Computed values

Within HSE06 on r²SCAN geometries, an In atom (bonded to 6 O at 2.08 to 2.56 Å) in amorphous In-Ga-Zn oxide (In:Ga:Zn = 2:1:1) (defect-free, quenched sample 4) (remark: such values missed their lab check, which had only other elements; a learned potential made the glass) is found to have a quadrupole coupling C_Q of ¹¹⁵In of -201 MHz.